| Formula | Symmetry | Case | Theory | Result |
|---|---|---|---|---|
| Sn2Ir | Cmce | 119Sn Mössbauer spectroscopy | r2SCAN meta-GGA | ⟨δ⟩ relative to CaSnO3 or SnO2 1.74 mm/s |
| CeLiCsBr6 | P-31c | - | r2SCAN+rVV10 | electric field gradient Vzz at Cs -5.19 ×10²¹ V/m²; Cs quadrupolar asymmetry parameter ηQ 0.00; magnitude of the Cs quadrupole coupling constant 0.431 MHz; maximum cesium nuclear quadrupole resonance (NQR) frequency 0.092 MHz; electric field gradient Vzz at Li -0.009 ×10²¹ V/m²; Li quadrupolar asymmetry parameter ηQ 0.00 |